Simulation summary

| compound | symmetry | case | theory | remark | result |
|---|---|---|---|---|---|
| Pd4LaSe2 | P42/mnm | - | r2SCAN | - | density of states within about 0.4 eV of the Fermi level 0.465 states/eV per atom |
| AlCu4Hf | F-43m | neutral hafnium on the copper site, 48-atom cell | HSE06 | - | density of states within about 0.4 eV of the Fermi level 0.364 states/eV per atom |
| Al5Co2Rh2Ru | Cm | - | r2SCAN | - | density of states within about 0.4 eV of the Fermi level 0.206 states/eV per atom |
| Nb2BaNaO6 | P4/mmm | - | optB88-vdW | - | density of states within about 0.4 eV of the Fermi level 0.184 states/eV per atom |
| W4NbS8Se2 | Cm | neutral tungsten-site vacancy (next to 4 S and 2 Se), 30-atom cell | GFN1-xTB (tight binding) | - | density of states within about 0.4 eV of the Fermi level 0.480 states/eV per atom |
| Cu2WTi3 | P4/mmm | - | HLE17 | - | density of states within about 0.4 eV of the Fermi level 1.203 states/eV per atom |
| L12 TiAl3 | Pm-3m | Zn substituting for Al, 1 in 24 | BLYP | - | density of states within about 0.4 eV of the Fermi level 0.532 states/eV per atom |
| AuScBa | P4/nmm | - | r2SCAN | - | density of states within about 0.4 eV of the Fermi level 1.263 states/eV per atom |
| CuYSi | P63/mmc | yttrium-site scandium, 1 in 8 | HSE06 | - | density of states within about 0.4 eV of the Fermi level 0.268 states/eV per atom |
| InZn2Mg5 | Fmmm | - | LDA | - | density of states within about 0.4 eV of the Fermi level 0.378 states/eV per atom |
| Pt5MgP | P4/mmm | magnesium-site lead, 1 in 4 | HSE06 | - | density of states within about 0.4 eV of the Fermi level 0.213 states/eV per atom |
| La2Rh4Ga3Al | P-4m2 | neutral Rh vacancy (site 3 of 3), 30-atom cell | HISS | - | density of states within about 0.4 eV of the Fermi level 0.422 states/eV per atom |
| NiVP | P-62m | phosphorus-site arsenic (3-fold site), 1 in 9 | MGGAC | - | density of states within about 0.4 eV of the Fermi level 0.846 states/eV per atom |
| L12 Ni3Mn | - | manganese-site vanadium, 1 in 8 | r²SCAN+rVV10 | doubtful | density of states within about 0.4 eV of the Fermi level 0.607 states/eV per atom; spin polarisation near the Fermi level -21.70 %; net spin moment of the cell 38.86 μB; largest spin moment on one atom 3.673 μB |
| SnSTe | Imma | neutral tellurium-site vacancy, 36-atom cell | HSE03 | - | density of states within about 0.4 eV of the Fermi level 0.193 states/eV per atom |
| Pt4S5Te3 | Pm | - | TASK | - | density of states within about 0.4 eV of the Fermi level 0.196 states/eV per atom |